Task: estimate the HSE result for Ti on Hf's site in HfO2 in Pca21 (net spin 2 μB at charge +2 and 1 μB at charge +1) (remark: the same atoms are lower as another defect).
Answer: ΔQ (+2/+1) 3.48 amu^½ Å and maximum atomic displacement between charge states +2 and +1 0.17 angstrom